Computed values

HSE gives O on As's site in luzonite Ga3AlAs4 (P-43m) (an ordered alloy) a shortest O–Al separation, defect charge +1 of 1.85 angstrom, an off-centre displacement of the O atom at charge +1 of 0.49 angstrom, a shortest O–Al separation, defect charge -1 of 1.73 angstrom and an off-centre displacement of the O atom at charge -1 of 0.93 angstrom.